First-principles data

Hf substituting for Nb in Nb2PdSi2 (P4/mbm) (1 in 12) was studied in OFR2, where its density of electronic states g(E) within roughly 0.4 eV on either side of the Fermi level equals 0.540 states/eV per atom. Within DFT-PBEsol, Cd substituting for Ga (next to 6 Co and 2 Fe) in FeCo5Ga6 (C2/m) (1 in 12) is found to have a density of electronic states g(E) within roughly 0.4 eV on either side of the Fermi level of 0.585 states/eV per atom. Within DFT-PBEsol, ZrGa2-type TiAl₂ is found to have a density of electronic states g(E) within roughly 0.4 eV on either side of the Fermi level of 0.482 states/eV per atom. Within r2SCAN-L, Fe_Ru in BaNiRuGe₂ (I4̄m2) (1 in 5) is found to have a density of electronic states g(E) within roughly 0.4 eV on either side of the Fermi level of 0.423 states/eV per atom.